Computed values

amorphous In-Ga-O with In:Ga = 2:1, O atom (bonded to 1 In and 2 Ga; 2.75 Å from the defect) at interstitial H (charge +1; as a hydroxyl; nearest metals In at 2.4 Å, In at 2.4 Å, In at 3.0 Å, Ga at 3.1 Å and Ga at 3.1 Å) / r2SCAN (remark: such values missed their lab check; a learned potential made the glass) / oxygen-17 quadrupolar coupling C_Q: 5.84 MHz / EFG tensor asymmetry: 0.35
amorphous In-Zn-O with In:Zn = 5:1, O atom (bonded to 3 In; 3.26 Å from the defect) at an O vacancy holding one H (charge +1; as H on metal; the missing O was bonded to 3 In; nearest metals In at 2.1 Å, In at 2.3 Å, In at 2.4 Å, Zn at 3.1 Å and In at 3.8 Å) / HSE06 on r2SCAN geometries (remark: such values missed their lab check; a learned potential made the glass) / oxygen-17 quadrupolar coupling C_Q: -5.23 MHz